Computed values

ordered PbSe0.5Te0.5 in No. 123, Br replacing Se (site 1 of 2), substitution level 1/6
functional: HSE
calculated gap between the highest occupied and lowest unoccupied levels: 0.000 eV

Hf2TiGeO8 in P2/m
functional: M06-SX
calculated largest energy gap near the Fermi level: 4.416 eV
calculated gap between the highest occupied and lowest unoccupied levels: 4.416 eV

Sn3Pd4LaBa2 in No. 21, Sr replacing Ba, substitution level 1/6
functional: HSE
N(E) within ~0.4 eV of EF: 0.464 states/eV per atom

Rh3Ir in No. 139, (100) facet, film 7.6 angstroms in thickness
functional: r²SCAN
N(E) within ~0.2 eV of EF: 1.789 states/eV per atom

Hg2MgTe3 in No. 9, Br replacing Te (site 1 of 3), substitution level 1/18
functional: PET-OMat-S (machine-learned potential)
energy of substitution: -0.8 eV

Sc5CO5 in No. 12, (100) facet, film 4.7 angstroms in thickness
functional: r²SCAN
mean distance to the closest neighbouring atom: 2.141 Å
separation of the film's two opposite outermost atomic planes: 3.223 Å
minimum atomic pair distance r_min: 2.098 Å

InBi in P4/nmm
functional: GGA-PBEsol
cell length a: 4.900 Å
cell length c: 4.879 Å
observed: a = 5.015 Å (tetragonal PbO (B10) type, X-ray diffraction)

MoNbTa3S10 in No. 8, P replacing S (site 7 of 10), substitution level 1/30
functional: r2SCAN+SOC
remark: doubtful: it includes the strain energy of another functional's geometry
energy of substitution: 2.1 eV

Ni3TiSi8 in No. 12, As replacing Si (site 2 of 4), substitution level 1/24
functional: r2SCAN+SOC
N(E) within ~0.4 eV of EF: 0.358 states/eV per atom

Pd2Mo in No. 63, (100) facet, film 12.3 angstroms in thickness
functional: vdW-DF3-opt1
work function: 5.3 eV

CaMgGe in Pnma, (100) surface, 7.4 Å film
functional: GW (G0W0@r2SCAN)
calculated VBM–CBM gap: 0.3 eV

In7Al28As13SSb21 in R3
functional: rev-vdW-DF2
calculated gap between the highest occupied and lowest unoccupied levels: 0.000 eV

In2Al2BAs5 in R3m, (11-20) surface, 8.0 Å film
functional: HISS
calculated VBM–CBM gap: 1.8 eV

ScIrAu2 in P4/mmm, neutral Sc vacancy, 32-atom cell
functional: r²SCAN
N(E) within ~0.4 eV of EF: 0.339 states/eV per atom

In2Bi2Sb2Te9 in No. 12, two-dimensional crystal, thickness of 2 layers
functional: r2SCAN+D3(BJ)
ionisation energy: 5.2 eV

ZnHg2MgSe4 in No. 121
functional: LDA
volume per atom: 26 Å3/atom